Bi1.733Ga0.267Te3 (space group R-3m), random alloy by r2SCAN+rVV10 -> mean Bi–Te NN distance 3.16 Å, mean Ga–Te NN distance 3.10 Å
IrMg1.5Al1.5 (space group P6_3/mmc), substitutionally disordered alloy by DFT (r2SCAN) -> mean Ir–Al NN distance 2.70 Å, mean Ir–Mg NN distance 2.80 Å, ⟨dNN(Al–Al)⟩ 2.80 Å, mean Al–Mg NN distance 2.87 Å, ⟨dNN(Mg–Mg)⟩ 2.91 Å
Fe0.492Pt0.508 (space group Fm-3m), random alloy by DFT (r2SCAN) -> ⟨dNN(Fe–Fe)⟩ 2.70 Å, mean Fe–Pt NN distance 2.69 Å, ⟨dNN(Pt–Pt)⟩ 2.76 Å
BaSrNb5O9 (space group P4/mmm), substitutionally disordered alloy by DFT (r2SCAN) -> mean Ba–O NN distance 2.91 Å, mean Sr–O NN distance 2.88 Å
Co0.5Fe0.5Si (space group P2_13), substitutionally disordered alloy by DFT (r2SCAN) -> ⟨dNN(Fe–Fe)⟩ 2.72 Å, mean Fe–Co NN distance 2.71 Å, mean Fe–Si NN distance 2.36 Å, ⟨dNN(Co–Co)⟩ 2.69 Å, mean Co–Si NN distance 2.37 Å
Zn0.123Mg0.877O (space group Fm-3m), substitutionally disordered alloy by DFT (r2SCAN) -> mean Mg–O NN distance 2.10 Å, mean Zn–O NN distance 2.13 Å
Sn0.933C0.067 (space group Fd-3m), random alloy by DFT (r2SCAN) -> ⟨dNN(Sn–Sn)⟩ 2.84 Å, mean Sn–C NN distance 2.26 Å, ⟨dNN(C–C)⟩ 3.87 Å
Ga0.25In0.75Se (space group P6_3/mmc), substitutionally disordered alloy by r2SCAN+rVV10 -> ⟨dNN(In–In)⟩ 2.77 Å, mean In–Ga NN distance 2.63 Å, mean In–Se NN distance 2.64 Å, ⟨dNN(Ga–Ga)⟩ 2.49 Å, mean Ga–Se NN distance 2.47 Å